Computed values

LiMnZrS4 in Imma was studied in PBEsol, where its calculated bandgap energy equals 0.00 eV.